DFT results

## Ni2TaAl in P63/mmc
r2SCAN results
states at the Fermi level: 0.48 per eV per atom

## ZnCuTa2 in No. 99
r2SCAN results
states at the Fermi level: 0.61 per eV per atom

## SnPt3La in No. 99
r2SCAN results
states at the Fermi level: 0.38 per eV per atom

## MoNbTe4 in No. 12
r2SCAN+rVV10 results
states at the Fermi level: 0.40 per eV per atom

## IrPt2B2 in C2/m
r2SCAN results
states at the Fermi level: 0.28 per eV per atom

## La3Sb2O in No. 62
r2SCAN+rVV10 results
states at the Fermi level: 0.61 per eV per atom

## Al3Pd2Ba2 in No. 12
r2SCAN results
states at the Fermi level: 0.56 per eV per atom

## Au3Cu2Sr in No. 191
r2SCAN results
states at the Fermi level: 0.45 per eV per atom

## Zr4GeP2 in No. 63
r2SCAN results
states at the Fermi level: 0.32 per eV per atom

## Al12PdLa4 in No. 229
r2SCAN results
states at the Fermi level: 0.25 per eV per atom

## BiCa8Sb5 in No. 82
r2SCAN+rVV10 results
states at the Fermi level: 0.69 per eV per atom

## GaZnTi4N2 in No. 187
r2SCAN results
states at the Fermi level: 0.42 per eV per atom